r²SCAN gives Ca$_8$Mg$_2$Pd intermetallic [#12] a plasma frequency of 3.10 eV, a rms Fermi velocity of 3.57 ×10⁵ m/s, a resistivity times mean free path of 20.0 ×10⁻¹⁶ Ω m², a lowest plasma frequency of 3.03 eV, a highest plasma frequency of 3.15 eV and a resistivity times mean free path along best axis of 18.8 ×10⁻¹⁶ Ω m².
r²SCAN gives CaMg4Zn2 [Cmmm] an elastic constant (C11) of 45.8 GPa, an elastic constant (C12) of 34.8 GPa, an elastic constant (C13) of 40.6 GPa, an elastic constant (C22) of 65.3 GPa, an elastic constant (C23) of 35.2 GPa and an elastic constant (C33) of 49.7 GPa.
r²SCAN predicts that monoclinic BaHfSi₂O₇ [No. 5] has an energy above hull of 80 meV/atom, a cohesive energy of 6.71 eV/atom, a density of 5.47 g/cm³ and a formation energy with spin-orbit coupling of -3.284 eV/atom.
HSE gives SbAsO$_4$ [#11] a computed band gap of 4.71 eV.
r²SCAN predicts that ScRhZnGa intermetallic [#216] has an electrons per atom (filled shells, Ga 4s) of 1.2, a band centre from the Fermi level (filled shells, Ga 4s) of -6.93 eV, an electrons per atom (filled shells, Ga 4p) of 2.6 and a band centre from the Fermi level (filled shells, Ga 4p) of -2.92 eV.
r²SCAN predicts that PdCu4Si [C2/m] has a volume of 12.2 Å³ per atom.
r²SCAN predicts that Y$_3$Zn$_8$Ga$_3$ intermetallic [#71] has an elastic constant (C44) of 63.2 GPa, an elastic constant (C55) of 56.1 GPa and an elastic constant (C66) of 60.8 GPa.
r²SCAN gives TbCrB$_4$ (terbium chromium boride) [#55] a resistivity times mean free path along worst axis of 260 ×10⁻¹⁶ Ω m².